Simulation summary

r²SCAN gives a vacancy–H defect pair (V_O–H_i) in hafnon (hafnium silicate) (charge state -1) (remark: such values missed their lab check) an initial-state ΔEB(O 1s), defective minus perfect crystal, for a single atom 2.3 Å from the defect centre (lower signed value of 2 site types there) of -0.48 eV, an O 1s BE shift vs. defect-free bulk in the initial-state approximation (single atom 2.3 Å from the defect centre, higher-valued of 2 environments at this distance) of -0.24 eV, an initial-state O 1s BE shift vs. pristine bulk (one atom, 2.6 Å from defect center) of -0.35 eV, an initial-state O 1s BE shift vs. pristine bulk (one atom, 2.7 Å from defect center) of -0.42 eV, an initial-state ΔEB(O 1s), defective minus perfect crystal, for a single atom 2.8 Å from the defect centre (lower signed value of 2 site types there) of -0.62 eV and an O 1s BE shift vs. defect-free bulk in the initial-state approximation (single atom 2.8 Å from the defect centre, higher-valued of 2 environments at this distance) of -0.11 eV.
r2SCAN+rVV10 + SOC gives C on Te's site beside a vacancy of Te in the same plane in free-standing monolayer 2H-MoTe2 (remark: such values missed their lab check) a (+/0) thermodynamic transition level above the valence band edge of -0.25 eV, a (+/0) thermodynamic transition level below the conduction band edge of 1.29 eV, an ε(+1/0) vs. vacuum of -5.20 eV, a (0/-) thermodynamic transition level above the valence band edge of 0.66 eV, a (0/-) thermodynamic transition level below the conduction band edge of 0.37 eV and an ε(0/-1) vs. vacuum of -4.28 eV.
HISS gives the sulfur vacancy with an added oxygen atom near the interface of amorphous SiO2 deposited on monolayer MoS2 (1L-MoS2 side of interface 1, defect-interface separation 1.5 Å) (remark: one site in one model; shallow levels aren't counted) a charge state stable throughout the bandgap of single-layer MoS2 of 0.00 e.
harmonic transition-state theory on r2SCAN+rVV10//rev-vdW-DF2 gives CH3OH(ads) → CH2OH(ads) + H(ads) on Mo(110) at an O precoverage of 10.7 nm⁻² (supercell area of 1.12 nm²) (remark: the same calculation in rev-vdW-DF2 missed its lab check on clean surfaces' barriers; the layer has a lower arrangement that the search missed) a log10 of the forward rate constant in s⁻¹ at 200 °C of 0.7, a log10 of the forward rate constant in s⁻¹ at 300 °C of 2.7 and a log10 of the forward rate constant in s⁻¹ at 400 °C of 4.1.
HSE06 gives a substitutional Mo impurity (Mo_C) in cubic C (carbon) in Fd-3m, cubic (charge +1, spin 1/2, about C2v symmetry, nucleus: C with 4 C at 1.50 to 1.56 Å, 2.57 Å from the atom with the most spin, mean of 4 alike) an isotropic HFCC for ¹³C of 28.4 MHz, a ¹³C anisotropic hyperfine parameter b (A∥ = a + 2b) of 2.47 MHz, a net unpaired spin inside the atomic Voronoi polyhedron of 0.018 electrons, a site-projected net spin of s character (PAW sphere) of 0.004 electrons and a site-projected net spin of p character (PAW sphere) of 0.010 electrons.
r²SCAN gives a C–W defect pair (C_O–W_Hf) in m-hafnium oxide (charge 0, on the O site with 3 Hf at 2.04 to 2.14 Å, atom: Hf with 6 O at 2.04 to 2.24 Å and 1 C at 2.20 Å, 2.2 Å from the defect) a Hf Bader charge q (ground state) of 2.56 e and a shift in the QTAIM atomic charge of Hf from its value in the defect-free crystal of -0.09 e.
r²SCAN gives an O atom (bonded to 2 In and 2 Zn; 3.90 Å from the defect) at interstitial H (charge -1; as a hydroxyl; nearest metals Zn at 2.5 Å, Ga at 2.7 Å, Zn at 2.7 Å, In at 2.9 Å and In at 2.9 Å) in amorphous In-Ga-Zn oxide (In:Ga:Zn = 2:1:3) (remark: such values missed their lab check; a learned potential made the glass; it may ionize in a larger cell; metals trap two of the electrons, and in HSE06 such forms are almost never as stable as charge +1; includes a lasting rearrangement of the glass) a ¹⁷O quadrupole coupling C_Q (eQV_zz/h) of -1.84 MHz and an electric field gradient asymmetry parameter of 0.70.
r2SCAN+rVV10 gives SiH2(NEt2)2 adsorbed on fluorinated bixbyite Y2O3(111), with 3.1 bridging F per nm² (coverage 0.52 per nm², intact) an E_def,surf of 0.49 eV, an adsorbate contribution to the deformation energy of 1.75 eV, a ΔE_int of the deformed adsorbate and slab of -4.27 eV and a change in nonlocal dispersion energy on adsorption of -0.77 eV.
rev-vdW-DF2 gives Al(CH3)2 adsorbed on Al-terminated RuAl(100) precovered with 2.5 Me-amd per nm² (1.61 nm² cell, Me-amd: N,N'-dimethylacetamidinate) a q_Bader(ads) of 0.51 e, a change in work function due to adsorption of 0.01 eV and a harmonic ν_max of the adsorbate of 3052 1/cm.
HSE06-D3//r2SCAN+rVV10 predicts that Mo(CO)6/Si0.5Ge0.5(100)-p(2×2), bare surface, buckled dimers (undissociated, 0.82 molecules/nm²) (remark: the same calculation in r2SCAN+rVV10 missed its lab check; one random arrangement of the alloy; at best metastable, as a reacted form is lower in r2SCAN+rVV10) has an E_ads (negative for stable adsorption) of -0.70 eV.
r²SCAN predicts that an O atom (bonded to 3 In and 1 Ga; to 2 In and 1 Ga without the defect; 2.71 Å from the defect) at an O vacancy with one H 2.6 Å away (charge -1; as H on metal; the missing O was bonded to 3 In and 1 Ga; the metals nearest to the vacant site are In at 1.7 Å, Ga at 2.2 Å, In at 2.2 Å, Ga at 2.5 Å and Ga at 3.5 Å) in non-crystalline In-Ga oxide of metal composition In:Ga = 2:1 (remark: not checked against measurements; a learned potential made the glass; metals trap two of the electrons, and in HSE06 such forms are almost never as stable as charge +1; without the cell's charged background, about 0.2 eV higher per unit of positive charge; with the core hole its sign may differ) has an O 1s binding energy shift in the initial-state approximation, relative to the O mean in the pristine film of -0.13 eV and an initial-state O 1s core-level binding energy shift relative to the same atom in the defect-free structure of 0.23 eV.
r²SCAN gives a Ga atom (bonded to 4 O; 3.13 Å from the defect) at an O vacancy (charge +2; the missing O was bonded to 2 In and 1 Ga; nearest metals In at 2.0 Å, Ga at 2.1 Å, In at 2.7 Å, Zn at 3.1 Å and Ga at 3.1 Å) in amorphous InGaZnO_x (In/Ga/Zn molar ratio 4/1/1) (remark: not checked against measurements; a learned potential made the glass; without the cell's charged background, about 0.2 eV higher per unit of positive charge; with the core hole its sign may differ) a Ga 1s binding energy shift in the initial-state approximation, relative to the Ga mean in the pristine film of 0.45 eV and an initial-state Ga 1s core-level binding energy shift relative to the same atom in the defect-free structure of 0.16 eV.
r²SCAN predicts that an O atom (bonded to 1 Ga and 3 Zn; 2.96 Å from the defect) at an O vacancy (charge +2; the missing O was bonded to 1 Ga and 2 Zn; nearest metals Zn at 2.3 Å, Zn at 2.6 Å, Ga at 2.9 Å, Zn at 3.1 Å and Zn at 3.1 Å) in amorphous Ga-Zn oxide (Ga:Zn = 1:2) (remark: not checked against measurements; a learned potential made the glass; without the cell's charged background, about 0.2 eV higher per unit of positive charge; with the core hole its sign may differ) has an O 1s binding energy shift in the initial-state approximation, relative to the O mean in the pristine film of 0.30 eV and an initial-state O 1s core-level binding energy shift relative to the same atom in the defect-free structure of 0.03 eV.
LC-ωPBE-D3(BJ)/SMD//B3LYP-D4 predicts that F⁻-mediated Si–Si scission of SiF3-Si(SiH3)2GeH3 (a cluster representing SiGe) in aqueous medium (explicit solvation by 3 further H2O, 1 mol dm⁻³ etchant, associative mechanism as an alternative to the lowest route found) (remark: this method missed its lab check; rough, as a constrained structure stands in for a saddle) has an effective activation Gibbs energy at 25 °C (maximum rise above the lowest preceding minimum, reactants included) of 66.1 kJ/mol.
optB88-vdW//rev-vdW-DF2 gives the reaction Ta(N(CH3)2)4(NH3)* → Ta(HN(CH3)2)(N(CH3)2)3(NH2)* on N-terminated ε-TaN(10-11) (remark: the same calculation in rev-vdW-DF2 missed its lab check; a reactant or product has no intact minimum; further bonds break past the saddle) an ETS − EIS, with the adsorbed reactant as initial state of 0.84 eV.
HSE06-D3(BJ)//r2SCAN+rVV10 with a CCSD(T) cluster correction gives the reaction GaCH3(g) + H* → GaH(CH3)* (insertion in a surface bond) at a surface Ge atom on H-covered Ge(111) (1.25 nm² supercell) (remark: not checked against measurements) an E_ads before reaction (negative = bound) of -0.37 eV and an E(product) − E(separated reactants) of -1.40 eV.
r2SCAN+rVV10 predicts that the band of the symmetric Ru-N stretch of N bonded to two C and two Ru (mixed with the motion of the slab's own bonds; one mode per cell) at the reacting site before the step NMe2* → MeN=CH2* + H* (earlier: NMe2 is adsorbed alone) on bare Ru(0001) (1.0 nm² cell) (remark: such values missed their lab check in r2SCAN+rVV10) has a harmonic frequency ω of 319 1/cm and a harmonic wavenumber with deuterium substituted for hydrogen of 295 1/cm.
rev-vdW-DF2 predicts that an ordered monolayer of the silanetriol C7H10O3Si (O-H* + R-Si(OH)3 → O-Si(OH)2R* + H2O, R = benzyl) on α-quartz SiO2(0001) with 9.7 geminal silanols per nm² (remark: this kind of calculation missed its lab check; the silanes aren't cross-linked; at one density or more, includes a rearrangement of the surface) has an optimal packing density in terms of energy per molecule, comparing 3.25 and 4.87 of 3.25 molecules/nm².
LDA gives antipolar orthorhombic (Pbca) Hf0.5Zr0.5O2 (clamped to the polar phase's (011) plane at +3% biaxial strain, in its own lowest orientation, one quasi-random Hf16Zr16O64 cell) (remark: not checked against measurements) an energy relative to the polar orthorhombic Pca2_1 film of -1.4 meV per formula unit.
r2SCAN+rVV10 with HSE06 band edges predicts that a substitutional Zn impurity at the Bi site (Zn_Bi) in rhombohedral bismuth selenide in R-3m, rhombohedral (remark: this method missed its lab check) has a highest stable defect charge state of 0.00 e and a lowest stable charge state of -1 e.
HSE06 gives Li on Mg's site next to N on O's site in MgO in Fm-3m (charge -1, spin 1/2, about C4v symmetry, nucleus: O with 6 Mg at 2.09 to 2.15 Å, 2.97 Å from the atom with the most spin, mean of 4 alike) a ¹⁷O principal hyperfine coupling constant (smallest in magnitude) of -1.73 MHz, a ¹⁷O A-tensor eigenvalue of intermediate magnitude of -1.73 MHz, a ¹⁷O A-tensor eigenvalue of largest magnitude of -10.7 MHz and a core-polarization contribution to the ¹⁷O isotropic hyperfine coupling constant of 2.21 MHz.
r2SCAN with HSE06 band edges predicts that interstitial W in InAlP2 in P-4m2 (in the growth that favours it most, with chemical potentials relative to the elements of -0.09 eV for W) (remark: a lower state may be missing; the defect may not keep this charge in a larger cell; not checked against measurements) has a defect formation energy at the valence band maximum (q = -1) of 7.64 eV.
RPBE//r2SCAN+rVV10 gives the reaction Ti* + 2 Ga(CH3)3(g) → [2 Ga in Ti's place, with 2 CH3 adsorbed]* + Ti(CH3)4(g) at a top Ti atom (originally bonded to 5 O) on bare anatase TiO2 (101) slab (1.55 nm² supercell) (remark: not checked against measurements; a state may be metastable) a ΔE_conv of 3.47 eV.
B2GP-PLYP-D3(BJ)//ωB97X-D3(BJ) gives the gas-phase ion-pair formation e⁻ + SeMePh → SePh⁻ + CH3⁺ + e⁻ (remark: not checked against measurements) a thermodynamic threshold energy at 0 K of 10.01 eV.
rev-vdW-DF2//r2SCAN+rVV10 predicts that the reaction TiCl4 → TiCl3* + Cl* (dissociative adsorption) on clean Pt(111) (1.07 nm² supercell) (remark: r2SCAN+rVV10 missed its lab check on barriers; its electronic state is in doubt) has an activation barrier relative to the adsorbed state of 0.28 eV, an ETS relative to separated reactants of -1.10 eV, an activation energy of the reverse reaction of 0.21 eV and an overall barrier height, largest energy difference between any state and a later, higher one of 0.28 eV.
r2SCAN+rVV10 gives WCl5 on the bare (110) surface of rutile SnO2 (coverage 0.78 per nm², reacted: split into WCl4 (on O and Sn) and Cl (on Sn), 1 W-Cl bond opened) (remark: not checked against measurements; electrons probably enter the slab's conduction band, so it's sensitive to the cell and method; depends on the slab's thickness; other products may be lower) an adsorption energy with surface reaction, referenced to the gas-phase molecule (exothermic negative) of -3.27 eV.
HSE06 gives a H–H defect pair (H_i–H_i) in β-silicon nitride in P6_3/m, hexagonal (M_tot = 0 μ_B at q = +2, M_tot = 1 μ_B at q = +1) (remark: one charge is never the lowest (negative U); the pair isn't bound at some charges) a (2+/+) thermodynamic transition level above the valence band edge of 3.84 eV and a (2+/+) thermodynamic transition level below the conduction band edge of 1.93 eV.
LAK on r2SCAN geometries gives an O atom (bonded to 4 In at 2.12 to 2.40 Å) in In2O3 in the amorphous phase (undefected host, quenched structure no. 7) (remark: such values missed their lab check; a learned potential made the glass) a ¹⁷O quadrupole coupling C_Q (eQV_zz/h) of 3.23 MHz.
G0W0@ωB97X-D3(BJ)//ωB97X-D3(BJ) gives gaseous AuH (name: gold monohydride) (remark: not checked against measurements) a binding energy of occupied level 1, counted from the highest, with levels of like energy grouped of 9.8 eV, a binding energy of occupied level 2, counted from the highest, with levels of like energy grouped of 11.3 eV, a binding energy of occupied level 3, counted from the highest, with levels of like energy grouped of 11.8 eV and a binding energy of occupied level 4, counted from the highest, with levels of like energy grouped of 14.2 eV.
a mean-field microkinetic model on rev-vdW-DF2 (worse than guessing on published processes) gives thermal ALD of Co on Co(0001) from Co(CO)3(NO), then H2O2 (doses: 10 Pa for 2 s then 100 Pa for 10 s, with 5 s purges) (remark: this model missed its lab check; may miss an oxide, with no Hubbard U; the model has no sink for the precursor's carbon, so any that stays limits growth; unlimited, CVD-like growth from an endless supply of gas, with solid CoN (which is unstable to its elements at 300 °C, and so stands for an impure film) favoured) a net GPC (Co, 300 °C) of 28 atoms/nm² and a net GPC (Co, 400 °C) of 1700 atoms/nm².
LDA predicts that Ge-doped tetragonal Hf0.75Zr0.25O2 (P42/nmc) with 3.12% of the cation sites substituted (zero stress, one Hf23Zr8GeO64 special quasirandom structure (SQS)) (remark: the same calculation in r2SCAN+rVV10 missed its lab check) has an energy relative to the polar o-phase (Pca2_1) of 22.4 meV per formula unit.
r²SCAN predicts that cleavage fracture on (110) planes in cubic BeSe (beryllium selenide) in F-43m, cubic (separated between two adjacent mixed Be–Se layers, originally 1.83 Å apart) has a tensile stress across the cleavage plane when rigidly opened by 0.15 Å of 8.60 GPa, a tensile stress across the cleavage plane when rigidly opened by 0.3 Å of 13.3 GPa, a tensile stress across the cleavage plane when rigidly opened by 0.45 Å of 15.2 GPa, a tensile stress across the cleavage plane when rigidly opened by 0.54 Å of 15.5 GPa, a tensile stress across the cleavage plane when rigidly opened by 0.6 Å of 15.4 GPa and a tensile stress across the cleavage plane when rigidly opened by 0.8 Å of 14.0 GPa.